DFT results

Calculations on Cd<sub>3</sub>ZnBe<sub>2</sub>S<sub>6</sub> (110) (I-42d) with r2SCAN+rVV10 yield a surface energy of 0.7 J/m². Calculations on the (0001) surface of TiV2AlB4 (P63/mmc) with DFT-PBEsol yield a surface energy of 2.6 J/m². Calculations on FeRh<sub>2</sub>Cu (110) (Fm-3m) with DFT-r2SCAN yield a surface energy of 2.1 J/m². With r2SCAN+rVV10, we obtain for the (130) surface of Bi2SeS3 (Cmc21) a surface energy of 0.5 J/m². With DFT-r2SCAN, we obtain for LiCu<sub>15</sub>InB<sub>15</sub>S<sub>32</sub> (110) (P-4) a surface energy of 0.3 J/m². Calculations on NaPtGa<sub>2</sub> (0001) (R-3m) with DFT-r2SCAN yield a surface energy of 0.1 J/m². With DFT-r2SCAN, we obtain for Ti<sub>2</sub>BN (10-18) (P6<sub>3</sub>/mmc) a surface energy of 2.6 J/m². Calculations on the (011) surface of LuMnB2 (Pnma) with DFT-r2SCAN yield a surface energy of 2.6 J/m². Calculations on PtGa (201) (P2<sub>1</sub>3) with DFT-r2SCAN yield a surface energy of 1.3 J/m². Calculations on 6H-AlN (10-10) with DFT-r2SCAN yield a surface energy of 3.2 J/m². With DFT-r2SCAN, we obtain for KAg<sub>2</sub>VS<sub>4</sub> (101) (I-42m) a surface energy of 0.3 J/m². Calculations on AcSnGe (110) (I4<sub>1</sub>md) with DFT-r2SCAN yield a surface energy of 0.6 J/m². Calculations on Mg<sub>8</sub>Cd<sub>8</sub>Sn<sub>16</sub>P<sub>31</sub>N (110) (P1) with DFT-r2SCAN yield a surface energy of 0.8 J/m². With DFT-r2SCAN, we obtain for ZnSn<sub>3</sub>O<sub>7</sub> (011) (P-1) a surface energy of 1.2 J/m². Calculations on the (120) surface of MgCdZn3O5 (Pna21) with DFT-r2SCAN yield a surface energy of 1.1 J/m². Calculations on La<sub>2</sub>PN (10-17) (R-3m) with DFT-r2SCAN yield a surface energy of 0.8 J/m².